Calculated properties

With DFT-HSE06, we obtain for a neutral Sb-on-Co antisite defect in Co4 Sb12 Sn1 (Im-3) (34-atom supercell) a density of states within about 0.4 eV of the Fermi level of 0.287 states/eV per atom. Calculations on Cr-site Ta in A15 Cr<sub>3</sub>Si (substituted fraction x = 1/24) with DFT (LDA) yield a density of states within about 0.4 eV of the Fermi level of 0.687 states/eV per atom. With DFT-PBEsol, we obtain for Br substituting for Te in Ag3SiTe4 (I-42m) (1 in 16) a density of states within about 0.4 eV of the Fermi level of 0.424 states/eV per atom. Calculations on Si-site In (next to 4 Ge) in Ge8 Si3 Sn3 (P1) (substituted fraction x = 1/6) with DFT (LDA) yield a density of states within about 0.4 eV of the Fermi level of 0.121 states/eV per atom. With r2SCAN+D3(BJ), we obtain for Bi substituting for Se (site 3 of 7) in Ta2W2SSe7 (P3m1) (1 in 21) a density of states within about 0.4 eV of the Fermi level of 0.477 states/eV per atom. Calculations on Cu4 Pb5 Sn3 (P-43m) with SOGGA (remark: doubtful) yield a density of states within about 0.4 eV of the Fermi level of 0.560 states/eV per atom and an energy of mixing from CuSn2 and CuPb2 in the Fm-3m structure of 13.02 meV/atom. With DFT-PBEsol, we obtain for Y-site La in B4 Y1 (P4/mbm) (substituted fraction x = 1/8) a density of states within about 0.4 eV of the Fermi level of 0.120 states/eV per atom. With DFT-r2SCAN, we obtain for a neutral Pd vacancy defect in Ba1 La1 Pd2 Sb2 (P-3m1) (24-atom supercell) (remark: doubtful) a density of states within about 0.4 eV of the Fermi level of 0.386 states/eV per atom. Calculations on a neutral N-on-C antisite defect in C1 Hf3 N2 (P-1) (24-atom supercell) with optB88-vdW yield a density of states within about 0.4 eV of the Fermi level of 0.268 states/eV per atom. With DFT-r2SCAN, we obtain for O-site C (site 1 of 3) in Cu3 O5 Sr2 (Cmmm) (5% C substitution) a density of states within about 0.4 eV of the Fermi level of 0.321 states/eV per atom. Calculations on Co5 Ru3 (Cmm2) with r2SCAN+rVV10 yield a density of states within about 0.4 eV of the Fermi level of 1.082 states/eV per atom, a spin polarisation near the Fermi level of -13.71 % and a largest spin moment on one atom of 1.883 μB. With DFT-r2SCAN, we obtain for P-site Sb in Gd1 Ni1 P1 (P6<sub>3</sub>/mmc) (substituted fraction x = 1/12) a density of states within about 0.4 eV of the Fermi level of 0.375 states/eV per atom, a spin polarisation near the Fermi level of 29.40 %, a net spin moment of the cell of 86.64 μB and a largest spin moment on one atom of 6.860 μB. Calculations on B-site O in Al1 B2 (P6/mmm) (substituted fraction x = 1/36) with DFT (LDA) yield a density of states within about 0.4 eV of the Fermi level of 0.118 states/eV per atom. With DFT-PBEsol, we obtain for Ga-site Sn (next to 12 Fe) in Fe7 Ga3 (P-1) (substituted fraction x = 1/9) a density of states within about 0.4 eV of the Fermi level of 0.760 states/eV per atom, a spin polarisation near the Fermi level of -41.84 %, a net spin moment of the cell of 45.89 μB and a largest spin moment on one atom of 2.344 μB. With MVS, we obtain for As substituting for N (site 3 of 4) in In5GaN4Sb2 (Cm) (25% As) a density of states within about 0.4 eV of the Fermi level of 0.094 states/eV per atom. Calculations on a neutral Y vacancy defect (next to 1 Ga, 3 Se and 2 Te) in Ga1 Se2 Te1 Y4 (P2/m) (32-atom supercell) with vdW-DF3-opt2 yield a density of states within about 0.4 eV of the Fermi level of 0.394 states/eV per atom. With DFT-PBEsol, we obtain for a neutral Mg vacancy defect in Al1 Mg1 Zr2 (I4/mmm) (32-atom supercell) a density of states within about 0.4 eV of the Fermi level of 0.891 states/eV per atom. With OFR2, we obtain for N-site C (site 3 of 6) in N6 Nb1 Ti2 Zr3 (P3m1) (16.7% C substitution) a density of states within about 0.4 eV of the Fermi level of 0.361 states/eV per atom. With rVV10, we obtain for a neutral Nb self-interstitial in C1 Nb2 Se2 (P-3m1) (35-atom supercell) a density of states within about 0.4 eV of the Fermi level of 0.458 states/eV per atom. Calculations on Mo2 Se5 Te3 V1 W1 (Pm) with rev-vdW-DF2 yield a density of states within about 0.4 eV of the Fermi level of 0.463 states/eV per atom and an energy of mixing from Mo3VSe5Te3 and W3VSe5Te3 in the Pm structure of -3.454 meV/atom. Calculations on Ti4MnSe8 (F-43m) with DFT-PBEsol yield a density of states within about 0.4 eV of the Fermi level of 0.647 states/eV per atom, a spin polarisation near the Fermi level of 26.40 %, a shear modulus (Hill average) of 17.84 GPa, a Young's modulus (Hill average) of 48.24 GPa, an elastic constant C11 of 70.33 GPa and an elastic constant C12 of 46.25 GPa. With DFT-r2SCAN, we obtain for Pd-site Pt (site 1 of 3) in Cu1 Ni1 Pd4 Sn2 (Pmmm) (25% Pt substitution) a density of states within about 0.4 eV of the Fermi level of 0.376 states/eV per atom. With r2SCAN+rVV10, we obtain for W-site Sb in C1 N3 Nb1 W3 (P-6m2) (substituted fraction x = 1/9) a density of states within about 0.4 eV of the Fermi level of 0.334 states/eV per atom. Calculations on a neutral Ti vacancy defect (next to 1 N and 2 O) in N4 O1 Ti8 (P-4m2) (26-atom supercell) with DFT-PBEsol yield a density of states within about 0.4 eV of the Fermi level of 0.598 states/eV per atom.